First-principles data

We ran DFT-HSE06 on C32H32N2O3 in C2 and found that its theoretical least direct gap is 4.36 eV and its theoretical band gap with spin-orbit coupling is 4.36 eV.